Within PBEsol on HSE06 geometries, a complex of a substitutional tungsten impurity at the hafnium site and a vacancy on the oxygen sublattice in ordered Hf0.5Zr0.5O2 (Pc) (polar orthorhombic phase, Hf and Zr in alternate (001) planes, charge +3, spin 1/2, on the O site with 2 Hf and 2 Zr at a mean 2.19 Å, about C1 symmetry, nucleus: O with 1 W at 1.81 Å, 1 Hf at 2.38 Å and 1 Zr at 2.40 Å, 1.81 Å from the atom with the most spin) (remark: the sign means little, as η is near 1) is found to have a quadrupole coupling eQVzz/h of ¹⁷O of -0.98 MHz.
Within hybrid DFT (HSE06), a complex of a substitutional magnesium impurity at the hafnium site and a substitutional scandium impurity at the hafnium site in monoclinic HfO2 (P21/c) (charge 0, spin 1/2, about C1 symmetry, nucleus: O with 1 O at 1.33 Å, 1 Mg at 2.28 Å and 1 Hf at 2.31 Å, 1.33 Å from the atom with the most spin) (remark: the sign means little, as η is near 1) is found to have a quadrupole coupling eQVzz/h of ¹⁷O of 15.3 MHz and a field-gradient asymmetry η of 0.98.